Calculated properties

At the HSE06 level, Sc6ReO12 (space group R-3) shows a V/N of 11.3 Å³ per atom.
At the PBEsol level, MgSc2MnO6 (space group R-3) shows a V/N of 10.5 Å³ per atom.
At the SCAN+rVV10 level, CdAlInO4 (space group Imma) shows a V/N of 12.0 Å³ per atom.
At the SevenNet-0 (machine-learned potential) level, PdAu5Cu8 (space group Cmmm) shows a V/N of 14.4 Å³ per atom.